compound & case & theory & remark & result \\
\hline
hydroxylated α-Al2O3(0001), with 15.3 bridging OH per nm² & surface O atom (bonded to H and 2 Al, and to Al of the adsorbate; 0.1 Å above the adsorbate-free surface's top heavy atom) beside the adsorbed product of the step O-H* + O-AlEt2* → (O)2AlEt* + C2H6 (earlier: AlEt3 monomer binds at O-H and loses Et as C2H6), coverage 0.73 per nm² & r2SCAN+rVV10 & the product may have lower forms & bond length O-H 0.97 Å; shortest bond length O-Al 1.90 Å; longest bond length O-Al 2.12 Å; bond length O-Al (to the adsorbate) 1.88 Å \\
hydroxylated anatase TiO$_2$(001) at a terminal OH coverage of 4.7 nm⁻² & surface O atom (bonded to H and Ti, and to Ga of the adsorbate; donating an H bond to O; 0.1 Å below the adsorbate-free surface's top heavy atom) beside intact adsorbed GaMe3, surface coverage 0.78 nm⁻² & r2SCAN+rVV10 & the real surface's full reconstruction is left out & bond length O-H 1.01 Å; bond length O-Ti 1.82 Å; bond length O-Ga (to the adsorbate) 2.13 Å; hydrogen-bond length from H to its acceptor (donated to O) 1.52 Å \\
bare monoclinic ZrO2(001) & surface O atom (bonded to H and 2 Zr; 0.2 Å below the adsorbate-free surface's top heavy atom) beside reacted EtSH (split into C2H5S (on Zr) and H (on O)), coverage 0.93 per nm² & r2SCAN+rVV10 & the surface is metastable, as it has a lower form; other products may be lower & bond length O-H 0.97 Å; shortest bond length O-Zr 2.16 Å; longest bond length O-Zr 2.44 Å \\
α-cristobalite SiO2(101) with 4.9 single silanols per nm² & O atom (in C4H13N2OSi; bonded to H and Si; accepting an H bond from O, donating an H bond to O) of the adsorbed product of the step O-SiH(NMe2)2* + H2O2 → O-Si(NMe2)2(OH)* + H2O (earlier: SiH(NMe2)3 binds at O-H and loses NMe2 as HNMe2), coverage 0.61 per nm² & r2SCAN+rVV10 & the product may have lower forms & bond length O-H 0.97 Å; bond length O-Si 1.65 Å; hydrogen-bond length from H to its acceptor (accepted from O) 1.65 Å; hydrogen-bond length from H to its acceptor (donated to O) 2.19 Å; height above the adsorbate-free surface's top heavy atom 1.3 Å \\